Calculated properties

crystal  symmetry  case  functional  remark  result
adsorbate-free amorphous Al2O3  -  reaction Al(acac)3* + 3 H* (on O) → Al vacancy holding 3 H + Al(acac)3(g) at a top Al atom (originally bonded to 3 O), 1.11 nm² cell  RPBE//r²SCAN+rVV10  not checked against measurements; crowded by its periodic images; one patch of a glass that a learned potential made  energy required for desorption of the etch product -0.53 eV
fluorosilicate glass (SiOF) with 7% F (modelled as Si36F8O68)  -  one H2 molecule, at one cell's bottleneck, in a ring of 11 Si and 11 O atoms, centred 2.19 Å from the nearest atom of the undisturbed glass, closest contact H to O 2.29 Å, at the transition state  r²SCAN+rVV10  the glass is a bond-switching model  highest harmonic frequency of the guest (host atoms fixed) 4420 1/cm; 2nd highest harmonic frequency of the guest (host atoms fixed) 620 1/cm; rigid-host harmonic frequency ω of guest mode 3 (in descending order of frequency) 470 1/cm; guest harm. vib. freq. (4th highest, glass fixed) 310 1/cm; guest harm. vib. freq. (5th highest, glass fixed) 130 1/cm
Mg-doped wurtzite ZnO with Mg on 25% of cation sites, filling adjacent (0001) planes one after another  -  stress-free, Zn36Mg12O48 cell, lowest unconstrained path found for polarization reversal in 48 formula units  DFT (LDA)  not checked against measurements  ferroelectric switching energy barrier 61.4 meV per formula unit
amorphous Al2O3 on amorphous InGa3Zn2O8  -  O atom (bonded to 2 Ga at 1.88 to 2.13 Å, 1 Al at 1.94 Å and 1 In at 2.42 Å; 2.8 Å from the defect's centre; 0.2 Å into the amorphous InGa3Zn2O8 from the interface) at an O vacancy with added Cl (charge +1; 0.8 Å into the amorphous InGa3Zn2O8 from the interface) in a stack  hybrid DFT (HSE06)  one small model of the interface  q_O (IAO, ground state) -0.78 e
LuGe2  Cmcm  r2SCAN structure, axes c < a < b  r²SCAN + Boltzmann transport with a constant relaxation time  this method missed its lab check on Hall coefficients for a constant mean free path; so anisotropic that a polycrystal's value can lie far from the mean  weak-field ordinary Hall coefficient at 295 K with the magnetic field along the a axis 1.16 ×10⁻¹⁰ m³/C; low-field ordinary Hall constant at 295 K for a field applied along the b direction (positive if hole-like) -0.029 ×10⁻¹⁰ m³/C; 295 K low-field ordinary Hall coefficient (B along c, electrons negative, holes positive) 2.70 ×10⁻¹⁰ m³/C; orientationally averaged weak-field ordinary Hall coefficient at 295 K 1.27 ×10⁻¹⁰ m³/C
Ir(CO)2 adsorbed on Si-terminated IrSi(011) (axes b < a < c)  -  -  r²SCAN+rVV10//rev-vdW-DF2  the same calculation in rev-vdW-DF2 missed its lab check  E_f (vs. Ir(s), CH4(g), H2O(g), H2(g)) 2.47 eV
breakup of the free negative ion HfHF3⁻ into HfHF2 and F⁻ fragments  -  -  ωB97M-V//ωB97X-D3(BJ)  not checked against measurements  energy change on dissociation at 0 K 4.00 eV
a-In–Ga–Zn–O with cation ratio In:Ga:Zn = 2:1:2  -  Zn atom (bonded to 4 O; 3.78 Å from the defect) at an O vacancy holding one H (charge +1; as H on metal; the missing O was bonded to 3 In and 1 Ga; nearest metals Ga at 1.8 Å, In at 2.4 Å, In at 2.5 Å, In at 2.5 Å and Ga at 3.6 Å)  DFT (r2SCAN)  such values missed their lab check; a learned potential made the glass  zinc-67 quadrupolar coupling C_Q 8.6 MHz; quadrupole asymmetry parameter η 0.73